| compound | symmetry | system | functional | remark | result |
|---|---|---|---|---|---|
| AuTaZn2 | P4/mmm | - | r2SCAN | - | field gradient Vzz (Au) 7.58 ×10²¹ V/m²; field gradient's asymmetry (Au) 0.00 |
| ordered GeTe0.5Se0.5 | Pmc2_1 | free carriers (electrons) | r²SCAN + SOC | The undoped crystal's own electrons and holes change the coefficient by 10 μV/K or more up to 10¹⁹ per cm³ at 600 K and up to 10²⁰ at 900 K, and the second set's often at heavier doping and lower temperature too. Those values, of which some even have their sign reversed, hang on the gap, and on giving electrons and holes the same relaxation time. r2SCAN usually makes a gap too narrow. HSE06 gives these bands a gap of 0.36 eV | Seebeck coefficient at 600 K (doping 1e+18 per cm³) 22 μV/K |
| ZrCl (zirconium monochloride) | P-3m1 | - | r²SCAN+rVV10 | - | elastic constant (C44) 9.9 GPa |
| AgMo(SO4)2 | C2/m | - | HSE06 | - | calculated least direct gap 3.93 eV |
| BiIrO4 | C2/c | - | r2SCAN | - | states at Fermi level with spin-orbit coupling 0.31 per eV per atom |
| Bi2SiO5 (100) on PtP2 (110) | - | - | r²SCAN+rVV10 with HSE06 band edges | this method missed its lab check | conduction offset (film less substrate) -0.28 eV |
| AsAuBa4I2 | P2/m | - | r²SCAN+rVV10 | - | calculated band gap 0.00 eV |
| Co4GaMn2Si | R-3m | - | r²SCAN + SOC | - | magnetic anisotropy constant 0.016 MJ/m³; magnetic anisotropy energy 0.0015 meV per magnetic atom; magnetic anisotropy field 0.034 T; magnetic hardness parameter 0.12; bound on the energy product 31 kJ/m³ |